Computed values

Compound & Space group & Method & Calculated density [g/cm3] & Formation energy with respect to competing phases [meV atom⁻¹] & Cohesive energy per atom [eV per atom] & Total DOS at the Fermi energy [per eV per atom] & experiment \\
\hline
B20 CoSi & P2$_1$3 & r²SCAN+rVV10 & 6.90 & -111 & 5.41 & 0.14 & density 6.5 g/cm³ (B20) \\